Simulation summary

| compound | symmetry | method | net magnetization [μB/atom] |
|---|---|---|---|
| beryllium nitride (Be3N2) | Ia-3 | r2SCAN+rVV10 | 0.00 |
| ScNbO3 | Pmmn | r2SCAN meta-GGA | 0.00 |
| NaZnBi6 | P6/mmm | r2SCAN meta-GGA | 0.00 |
| CaIr2O5 | P-1 | r2SCAN meta-GGA | 0.00 |